With HSE06, we obtain for B at the Si position next to a missing C atom (B_Si–v_C) in 4H-carborundum (most stable geometry for each charge state) (remark: its two charges lie on unlike sites or axes; not checked against measurements) a CTL (+1/0) referenced to the valence band edge, cell volume changed hydrostatically by -1.5% of 2.185 eV, a CTL (+1/0) referenced to the valence band edge, cell volume changed hydrostatically by +1.5% of 2.182 eV, a thermodynamic transition level ε(+1/0) relative to the valence band maximum under -2% biaxial strain in the (001) plane of 2.256 eV, a thermodynamic transition level ε(+1/0) relative to the valence band maximum under +2% biaxial strain in the (001) plane of 1.928 eV, a Fermi level above EV at which the stable charge state changes between +1 and 0, for the lowest-energy defect orientation at -1% strain under uniaxial stress along [100] of 2.028 eV and a Fermi level above EV at which the stable charge state changes between +1 and 0, for the lowest-energy defect orientation at +1% strain under uniaxial stress along [100] of 2.056 eV.